Calculated properties

Q: What does DFT-r2SCAN give for MnPdPt [P4/mmm]?
A: The theoretical density is 13.33 g cm⁻³, the energy relative to competing phases is -1 meV atom⁻¹, the crystal binding energy relative to isolated atoms is 4.87 eV atom⁻¹ and the total DOS at the Fermi energy is 0.61 per eV per atom.

Q: What does DFT-r2SCAN give for SrGePN3 [P212121, no. 19]?
A: The theoretical density is 4.77 g cm⁻³, the energy relative to competing phases is 147 meV atom⁻¹ and the crystal binding energy relative to isolated atoms is 4.64 eV atom⁻¹.

Task: estimate the DFT-r2SCAN result for La2AlO4 [I4/mmm].
Answer: theoretical density 6.85 g cm⁻³, energy relative to competing phases 105 meV atom⁻¹, crystal binding energy relative to isolated atoms 6.65 eV atom⁻¹ and total DOS at the Fermi energy 0.27 per eV per atom

Q: What does r2SCAN+rVV10 give for RuSn2Se6 [I4/mmm, no. 139]?
A: The theoretical density is 6.48 g cm⁻³, the energy relative to competing phases is 308 meV atom⁻¹, the crystal binding energy relative to isolated atoms is 3.49 eV atom⁻¹ and the total DOS at the Fermi energy is 0.38 per eV per atom.

Task: estimate the DFT-r2SCAN result for RbPO3 [Cmcm, no. 63].
Answer: theoretical density 3.45 g cm⁻³, energy relative to competing phases 183 meV atom⁻¹ and crystal binding energy relative to isolated atoms 4.79 eV atom⁻¹

Task: estimate the DFT-r2SCAN result for Zn3Be3P4 [P-43m, no. 215].
Answer: theoretical density 3.75 g cm⁻³, energy relative to competing phases 234 meV atom⁻¹ and crystal binding energy relative to isolated atoms 3.01 eV atom⁻¹

Task: estimate the r2SCAN+rVV10 result for NiV3Sb5 [Pmma, no. 51].
Answer: theoretical density 7.18 g cm⁻³, energy relative to competing phases 112 meV atom⁻¹, crystal binding energy relative to isolated atoms 3.89 eV atom⁻¹ and total DOS at the Fermi energy 0.35 per eV per atom

Q: What does DFT-r2SCAN give for LiAlSe2O8 [C2/m, no. 12]?
A: The theoretical density is 3.83 g cm⁻³, the energy relative to competing phases is 10 meV atom⁻¹ and the crystal binding energy relative to isolated atoms is 4.20 eV atom⁻¹.

Task: estimate the DFT-r2SCAN result for NaMoSi2O6 [C2/c].
Answer: theoretical density 4.07 g cm⁻³, energy relative to competing phases 16 meV atom⁻¹ and crystal binding energy relative to isolated atoms 5.90 eV atom⁻¹

Task: estimate the r2SCAN+rVV10 result for AlLaSiS5 [P21/c, no. 14].
Answer: theoretical density 3.16 g cm⁻³, energy relative to competing phases 54 meV atom⁻¹ and crystal binding energy relative to isolated atoms 4.97 eV atom⁻¹

Q: What does DFT-r2SCAN give for CuRu [Pmma, no. 51]?
A: The theoretical density is 10.72 g cm⁻³, the energy relative to competing phases is 276 meV atom⁻¹, the crystal binding energy relative to isolated atoms is 4.82 eV atom⁻¹ and the total DOS at the Fermi energy is 0.77 per eV per atom.

Task: estimate the r2SCAN+rVV10 result for V3SrNSe4 [Pmmn, no. 59].
Answer: theoretical density 5.32 g cm⁻³, energy relative to competing phases 94 meV atom⁻¹ and crystal binding energy relative to isolated atoms 4.91 eV atom⁻¹

Q: What does r2SCAN+U give for TaTiO3 [C2, no. 5]?
A: The theoretical density is 8.18 g cm⁻³ and the energy relative to competing phases is 199 meV atom⁻¹.

Task: estimate the DFT-r2SCAN result for Mn2VLa [P2/c, no. 13].
Answer: theoretical density 6.08 g cm⁻³, energy relative to competing phases 32 meV atom⁻¹, crystal binding energy relative to isolated atoms 3.85 eV atom⁻¹ and total DOS at the Fermi energy 0.51 per eV per atom

Q: What does r2SCAN+rVV10 give for Bi2Sr3O [Cmcm, no. 63]?
A: The theoretical density is 6.31 g cm⁻³, the energy relative to competing phases is 40 meV atom⁻¹, the crystal binding energy relative to isolated atoms is 3.95 eV atom⁻¹ and the total DOS at the Fermi energy is 0.15 per eV per atom.

Task: estimate the rev-vdW-DF2 result for Nb3TeI6Br [P3m1, no. 156].
Answer: theoretical density 6.03 g cm⁻³ and energy relative to competing phases 23 meV atom⁻¹

Q: What does DFT-r2SCAN give for Ti15MnC8 [R3m]?
A: The theoretical density is 4.56 g cm⁻³, the crystal binding energy relative to isolated atoms is 6.29 eV atom⁻¹ and the total DOS at the Fermi energy is 0.447 per eV per atom.

Q: What does r2SCAN+rVV10 give for NiFeAl2S5 [Cm]?
A: The theoretical density is 3.62 g cm⁻³, the energy relative to competing phases is 47 meV atom⁻¹, the crystal binding energy relative to isolated atoms is 4.52 eV atom⁻¹ and the total DOS at the Fermi energy is 0.13 per eV per atom.

Q: What does r2SCAN+rVV10 give for TiFeAsSe2 [P63/mmc, no. 194]?
A: The theoretical density is 5.74 g cm⁻³, the energy relative to competing phases is 314 meV atom⁻¹, the crystal binding energy relative to isolated atoms is 4.18 eV atom⁻¹ and the total DOS at the Fermi energy is 0.32 per eV per atom.

Task: estimate the DFT-PBEsol result for Mn2MoGe [Fm-3m].
Answer: theoretical density 9.48 g cm⁻³, energy relative to competing phases 55 meV atom⁻¹ and total DOS at the Fermi energy 0.51 per eV per atom

Q: What does r2SCAN+U give for MgMn2MoO6 [R3]?
A: The theoretical density is 4.87 g cm⁻³.

Task: estimate the r2SCAN+rVV10 result for VHf2N4 [C2/m, no. 12].
Answer: theoretical density 8.81 g cm⁻³, energy relative to competing phases 58 meV atom⁻¹ and crystal binding energy relative to isolated atoms 7.01 eV atom⁻¹

Task: estimate the r2SCAN+U result for CdCuO2 [Pmma, no. 51].
Answer: theoretical density 7.38 g cm⁻³

Q: What does r2SCAN+U give for ScMnF6 [C2/c, no. 15]?
A: The theoretical density is 3.24 g cm⁻³ and the energy relative to competing phases is 20 meV atom⁻¹.

Q: What does DFT-r2SCAN give for Sn2AlCu [I4/mmm, no. 139]?
A: The theoretical density is 6.49 g cm⁻³, the energy relative to competing phases is 210 meV atom⁻¹, the crystal binding energy relative to isolated atoms is 3.41 eV atom⁻¹ and the total DOS at the Fermi energy is 0.35 per eV per atom.

Task: estimate the DFT-r2SCAN result for ScSiO2(BO3) [P-1] (no spin).
Answer: theoretical density 2.99 g cm⁻³ and crystal binding energy relative to isolated atoms 6.77 eV atom⁻¹

Task: estimate the r2SCAN+rVV10 result for AcTlS2 [P4/mmm, no. 123].
Answer: theoretical density 7.81 g cm⁻³, energy relative to competing phases 202 meV atom⁻¹ and crystal binding energy relative to isolated atoms 4.63 eV atom⁻¹

Q: What does r2SCAN+U give for Co2BaGeO6 [Cmcm, no. 63]?
A: The theoretical density is 5.42 g cm⁻³ and the energy relative to competing phases is -10 meV atom⁻¹.

Task: estimate the r2SCAN+rVV10 result for Ga2SnO3 [R-3].
Answer: theoretical density 4.97 g cm⁻³, energy relative to competing phases 168 meV atom⁻¹ and crystal binding energy relative to isolated atoms 4.63 eV atom⁻¹

Q: What does DFT-r2SCAN give for Mg8VO9 [I4/mmm]?
A: The theoretical density is 3.83 g cm⁻³, the energy relative to competing phases is 10 meV atom⁻¹ and the crystal binding energy relative to isolated atoms is 5.32 eV atom⁻¹.

Task: estimate the r2SCAN+rVV10 result for ScNaGe2S6 [C2/c, no. 15].
Answer: theoretical density 3.11 g cm⁻³, energy relative to competing phases 52 meV atom⁻¹ and crystal binding energy relative to isolated atoms 4.18 eV atom⁻¹

Q: What does r2SCAN+rVV10 give for Ni3ZnS4 [R-3m, no. 166]?
A: The theoretical density is 5.31 g cm⁻³, the energy relative to competing phases is 94 meV atom⁻¹ and the crystal binding energy relative to isolated atoms is 4.12 eV atom⁻¹.